Simulation summary

GaSb, 2D form; LDA; work function 4.58 eV
HfMoTe₈Zr₂, 2D form; PBEsol; work function 4.83 eV
TiPBr, sheet, +3% uniaxial strain in its plane, at right angles to a shortest lattice vector, other dimensions held; PBEsol; work function 5.43 eV
AlGaMgS₄, 2D form; HSE06 (remark: doubtful); work function 7.68 eV
In2Sb2SeS2Te3, sheet; r2SCAN; work function 5.33 eV
ordered Hf₀.₅Zr₀.₅Se₁.₅Te₀.₅, 2D form, isotropic in-plane strain of +1%; RPBE (remark: doubtful); work function 4.76 eV
Se₂W, 2D form, isotropic in-plane strain of +1.2%; r2SCAN; work function 5.28 eV
NbS₃SeW, 2D form; PBE (remark: doubtful); work function 5.82 eV
MoReTe₄, 2D form; LDA; work function 4.62 eV
TiOCl, sheet; PBEsol; work function 5.16 eV
S₂Se₂SnTi, 2D form; LDA; work function 6.08 eV
ordered NbS₁.₅Se₀.₅, 2D form, isotropic in-plane strain of +4.8%; LDA; work function 6.25 eV
HfSe₂SnTe₂, 2D form; PBE (remark: doubtful); work function 5.15 eV
PtSe₂Te₂Ti, 2D form; WC (remark: doubtful); work function 4.32 eV
GaGeScTe₄, 2D form; r2SCAN (remark: doubtful); work function 5.17 eV
HfSe₄Sn, 2D form; r2SCAN; work function 6.04 eV